{"compound": "(0001)-oriented wurtzite AlN between short-circuited titanium-terminated TiN(111) electrodes", "system": "8 cation planes thick, rock-salt TiN strained to fit the film, abrupt single-domain model, with 1/3 N removed for each outermost cation at its top interface, polarized away from the top interface, planes counted from the interface that the polarization points away from", "method": "r2SCAN+rVV10", "remark": "not checked against measurements", "out-of-plane polar off-centering of cations relative to anions in cation plane 8 [angstrom]": 0.64}